r2SCAN meta-GGA gives Mg6GaAl in P4/mmm, no. 123 a formation energy from the elements of -0.04 eV atom⁻¹. r2SCAN meta-GGA gives Rb2Mg3O4 in C2/c, no. 15 a formation energy from the elements of -2.31 eV atom⁻¹. r2SCAN+rVV10 gives NiSe4S2Br2 in P-1, no. 2 a formation energy from the elements of -0.14 eV atom⁻¹. r2SCAN meta-GGA gives GdVO4 in I41/a, no. 88 a formation energy from the elements of -3.23 eV atom⁻¹.